Computed values

formula & space group & system & functional & remark & lowest plasmon excitation energy (polarization-averaged or polarized along the best-conducting direction) [eV] \\
\hline
SnTi3C2 MAX phase & #194 & - & r²SCAN, for the best-conducting or the mean polarisation & above a zero of ε1 at 0.84 eV that is too damped to count & 16.21 \\
T2-Nb5SiB2 & - & - & r²SCAN, for the best-conducting or the mean polarisation & above a zero of ε1 at 0.47 eV that is too damped to count & 21.49 \\
hexagonal Zn2Ca & #194 & - & r²SCAN, for the best-conducting or the mean polarisation & - & 11.43 \\
hexagonal GaV5C2 & #194 & - & r²SCAN+rVV10, for the best-conducting or the mean polarisation & above a zero of ε1 at 0.83 eV that is too damped to count & 13.34 \\
tetragonal AlHf4Si & #97 & - & r²SCAN+rVV10, for the best-conducting or the mean polarisation & above a zero of ε1 at 1.91 eV that is too damped to count & 18.35 \\
orthorhombic SnNbHf2 & #63 & - & r²SCAN, for the best-conducting or the mean polarisation & above a zero of ε1 at 1.03 eV that is too damped to count & 18.16 \\
LiSr3Al & Cmcm & - & r²SCAN+rVV10, for the best-conducting or the mean polarisation & - & 9.27 \\
TbSb & Fm-3m & - & r²SCAN, for the best-conducting or the mean polarisation & above a zero of ε1 at 0.55 eV that is too damped to count & 15.12 \\
cubic Pd6Ca5Ge6 & #229 & - & r²SCAN, for the best-conducting or the mean polarisation & above a zero of ε1 at 1.30 eV that is too damped to count & 14.00 \\
orthorhombic NiNbAs2 & #62 & - & r²SCAN, for the best-conducting or the mean polarisation & above a zero of ε1 at 0.42 eV that is too damped to count & 20.98 \\
orthorhombic TiZrC & #74 & - & r²SCAN, for the best-conducting or the mean polarisation & above a zero of ε1 at 0.30 eV that is too damped to count & 16.59 \\
Ca3Ni2Sn7 & Cmmm & wavelength: 555, thickness: 200 & PBEsol, for the best-conducting or the mean polarisation & above a zero of ε1 at 2.09 eV that is too damped to count & 13.54 \\
tetragonal CdHg2 & #139 & - & r²SCAN, for the best-conducting or the mean polarisation & - & 6.73 \\
trigonal Sn4Zr8CN3 & #164 & - & r²SCAN, for the best-conducting or the mean polarisation & above a zero of ε1 at 1.92 eV that is too damped to count & 15.93 \\
tetragonal ThSiTe & #139 & - & r²SCAN, for the best-conducting or the mean polarisation & - & 1.17 \\
orthorhombic MoNbC & #43 & - & r²SCAN+rVV10, for the best-conducting or the mean polarisation & above a zero of ε1 at 1.61 eV that is too damped to count & 23.31 \\
Hf3O & R-3c & wavelength: 555, thickness: 200 & PBEsol, for the best-conducting or the mean polarisation & above a zero of ε1 at 0.32 eV that is too damped to count & 14.52 \\
hexagonal Al4Sc5 & #193 & - & r²SCAN, for the best-conducting or the mean polarisation & above a zero of ε1 at 2.28 eV that is too damped to count & 14.25 \\
rhombohedral Y2SbTe & #166 & - & r²SCAN, for the best-conducting or the mean polarisation & - & 1.36 \\
monoclinic Bi5Sn2Ba4 & #10 & - & r²SCAN+rVV10, for the best-conducting or the mean polarisation & - & 10.43 \\
Ta3Nb7 & C2/m & - & r²SCAN, for the best-conducting or the mean polarisation & above a zero of ε1 at 2.06 eV that is too damped to count & 13.61 \\
sudburyite (palladium antimonide) & #194 & - & r²SCAN, for the best-conducting or the mean polarisation & - & 14.95 \\
tetragonal Bi2CoTi4 & #140 & - & r²SCAN, for the best-conducting or the mean polarisation & above a zero of ε1 at 0.30 eV that is too damped to count & 16.87 \\
trigonal Co3Fe2Mn & #164 & - & r²SCAN, for the best-conducting or the mean polarisation & above a zero of ε1 at 0.96 eV that is too damped to count & 7.31 \\